First-principles data

PBE+D3(BJ) run on vulcanite (CuTe), 2D sheet, 2 layers finished: mean distance to the nearest neighbour = 2.591 Å, height between the outermost atoms = 10.79 Å, mean spacing of the layers = 6.872 Å
PBE run on Ga3Ge2(10-11) surface (R-3m, rhombohedral), 10.5 Å film finished: mean distance to the nearest neighbour = 2.692 Å, distance between the film's outermost nuclei = 8.697 Å, shortest distance between two atoms = 2.605 Å